First-principles data

Zn4TeSSe2 (P3m1), 1/1 SL by DFT (LDA) → ΔHf -0.62 eV atom⁻¹
Ba2SnGeO6 (P4/mmm), 1 + 1 superlattice by MACE-MPA-0 (machine-learned potential) → ΔHf -2.26 eV atom⁻¹
MnFePtNi (P4mm) by DFT-PBE (remark: doubtful: it includes the strain energy of another functional's geometry) → ΔHf -0.09 eV atom⁻¹
Al2AsP (P3m1), 3/3 SL by DFT-PBEsol → ΔHf -0.50 eV atom⁻¹
Mg2CdAs2 (P-4m2) by PBE+D3 → ΔHf -0.38 eV atom⁻¹
NbWAlC (P63mc) by PET-OMAD-S (machine-learned potential) → ΔHf -0.32 eV atom⁻¹
ErAu (Cmcm) by DFT-PBEsol → ΔHf -0.90 eV atom⁻¹
ScRu3C (Pm-3m) by SevenNet-0 (machine-learned potential) → ΔHf -0.32 eV atom⁻¹
Na4SiGeO6 (Cm), 1 + 1 superlattice by PBE+D3 → ΔHf -2.17 eV atom⁻¹
Cd3ZnS2TeSe (Pm), 1/1 SL by DFT-PBE → ΔHf -0.59 eV atom⁻¹
GaAlSb2 (Cm) by PET-MAD-S 1.6 (machine-learned potential) → ΔHf -0.25 eV atom⁻¹
CdHgZnS3 (P3m1) by DFT-PBEsol → ΔHf -0.50 eV atom⁻¹
HfZrS2TeSe (Pm), 2/2 SL by DFT (LDA) (remark: doubtful: it includes the strain energy of another functional's geometry) → ΔHf -1.38 eV atom⁻¹
Y2TlInO2Se2 (Pmm2), 1/1 SL by DFT-r2SCAN (remark: doubtful: it includes the strain energy of another functional's geometry) → ΔHf -1.80 eV atom⁻¹
Ge4S2TeSe (Pm), 3/3 SL by DFT (LDA) (remark: doubtful: it includes the strain energy of another functional's geometry) → ΔHf -0.18 eV atom⁻¹
SrO2 (I4/mmm) by DFT-PBE → ΔHf -1.88 eV atom⁻¹ [experimental value: formation enthalpy = -633.5 kJ/mol (tetragonal, 298 K)]